{"formula": "BaAg₃In", "sg": "I4mm, no. 107", "xc": "r²SCAN", "formation energy per atom [eV atom⁻¹]": -0.25}
{"formula": "Hf₃Zr₂Ti₂N₇", "sg": "C2/m, no. 12", "xc": "PBEsol", "lattice parameter a [Å]": 9.938, "lattice parameter b [Å]": 4.455, "cell parameter along the c axis [Å]": 7.025, "lattice parameter β (conventional cell) [°]": 98.17}
{"formula": "ReSSe", "sg": "I4̄m2, no. 119", "case": "neutral sulfur antisite on the selenium site (S(Se)), 24-atom cell, from the pure elements", "xc": "PBEsol", "defect formation enthalpy ΔHf [eV]": -0.10}
{"formula": "Sc₂RuAgC", "sg": "P4/mmm, no. 123", "xc": "PBEsol", "N(E) within ~0.4 eV of EF [states/eV per atom]": 0.528}
{"formula": "CuAl7", "sg": "P4/mmm", "case": "Ag substituting for Cu, 1 in 8", "xc": "r²SCAN", "lattice parameter a [Å]": 3.970, "cell parameter along the c axis [Å]": 7.811, "⟨dNN⟩ (dopant site, 12-fold coordination) [Å]": 2.815, "ΔV_atom/V_atom [%]": 0.732}
{"formula": "MnAl", "sg": "Pm-3m", "case": "Zn substituting for Mn, 1 in 16", "xc": "r2SCAN+rVV10", "N(E) within ~0.4 eV of EF [states/eV per atom]": 0.494, "DOS spin polarization near EF [%]": -38.92, "total magnetization of the cell [Bohr magnetons]": 47.6, "maximum site-projected spin moment [Bohr magnetons]": 3.390}
{"formula": "TiIn₂", "sg": "Cmmm, no. 65", "xc": "PBEsol", "bulk modulus K [GPa]": 91}
{"formula": "Sc₃Se₂S", "sg": "Immm, no. 71", "xc": "r2SCAN+SOC", "cell volume per atom [Å3/atom]": 19.5}